Simulation summary

compound	symmetry	method	relative energy of the rock-salt form [meV per atom]
lithium bromide	P6$_{3}$/mmc	r2SCAN+rVV10	-10